First-principles data

Task: estimate the r2SCAN+rVV10 result for A15 V3Co (-2% [001] uniaxial strain).
Answer: density of states within about 0.2 eV of the Fermi energy 0.642 states/eV per atom, energy difference ΔE with respect to the unstrained lattice 6.396 meV per atom and uniaxial stress σ (positive in tension) -8.360 GPa

Q: What does r²SCAN give for fcc Cu?
A: The density of states within about 0.2 eV of the Fermi energy is 0.283 states/eV per atom and the Fermi velocity averaged over the Fermi surface is 11.50 10⁵ m/s.

Task: estimate the rVV10 result for MoTaS2Se2 (#187) (-0.8% (0001) biaxial strain).
Answer: density of states within about 0.2 eV of the Fermi energy 0.477 states/eV per atom

Q: What does LAK give for WGe2 (I4/mmm) (+2.4% biaxial strain in the (001) plane)?
A: The density of states within about 0.2 eV of the Fermi energy is 0.141 states/eV per atom, the energy difference ΔE with respect to the unstrained lattice is 22.00 meV per atom and the half-trace of the in-plane stress tensor (compression negative) is 9.114 GPa.

Q: What does r²SCAN give for In3Se4 (#166) (at a pressure of 4 GPa)?
A: The density of states within about 0.2 eV of the Fermi energy is 0.150 states/eV per atom.

Task: estimate the r²SCAN result for La2Pt4InSi3 (P-4m2) (-1% biaxial strain in the (001) plane) (remark: doubtful).
Answer: density of states within about 0.2 eV of the Fermi energy 0.457 states/eV per atom

Q: What does HSE give for Ti2W2Co2NiPt (#65) (-1% (001) biaxial strain)?
A: The density of states within about 0.2 eV of the Fermi energy is 0.593 states/eV per atom.

Task: estimate the GGA-PBEsol result for InAl3N2As2 (#35).
Answer: density of states within about 0.2 eV of the Fermi energy 0.226 states/eV per atom

Q: What does r²SCAN give for ZrTaSnS6 (#8)?
A: The density of states within about 0.2 eV of the Fermi energy is 0.243 states/eV per atom.

Q: What does SCAN+rVV10 give for Mg2Sc6O (#225) ((110) biaxial strain, ε_∥ = -4.5%, ε_⊥ = 0)?
A: The density of states within about 0.2 eV of the Fermi energy is 0.902 states/eV per atom, the energy difference ΔE with respect to the unstrained lattice is 50.43 meV per atom and the half-trace of the in-plane stress tensor (compression negative) is -8.925 GPa.

Task: estimate the AM05 result for InGa2 (I4/mmm) (+3% uniaxial strain along [100]) (remark: doubtful: the k-mesh, or the interpolation on it, may be too coarse).
Answer: density of states within about 0.2 eV of the Fermi energy 0.395 states/eV per atom and Fermi velocity averaged over the Fermi surface 11.85 10⁵ m/s

Task: estimate the TPSS result for FeCo2PtN (P4/mmm) (+2% biaxial strain in the (001) plane, other dimensions held).
Answer: density of states within about 0.2 eV of the Fermi energy 0.669 states/eV per atom, spin polarisation of the electronic states near the Fermi level -68.87 % and largest local spin magnetic moment μ_spin 2.599 μB

Q: What does vdW-DF-cx give for Y4CdAuZn2 (#25) (+0.75% (100) biaxial strain)?
A: The density of states within about 0.2 eV of the Fermi energy is 0.905 states/eV per atom.

Q: What does TM give for MoCr2C (Cmcm) (+1.5% uniaxial strain along [100])?
A: The density of states within about 0.2 eV of the Fermi energy is 0.737 states/eV per atom.

Q: What does r2SCAN+SOC give for HfTiNbPb (P4mm)?
A: The density of states within about 0.2 eV of the Fermi energy is 0.632 states/eV per atom and the Fermi velocity averaged over the Fermi surface is 3.813 10⁵ m/s.

Q: What does LDA+SOC give for U2Hf (#191)?
A: The density of states within about 0.2 eV of the Fermi energy is 1.766 states/eV per atom, the Fermi velocity averaged over the Fermi surface is 1.840 10⁵ m/s, the VRH shear modulus G is 107.1 GPa, the Young's modulus E in the Hill approximation is 254.5 GPa, the elastic stiffness constant C11 is 276.9 GPa and the elastic stiffness constant C12 is 97.22 GPa.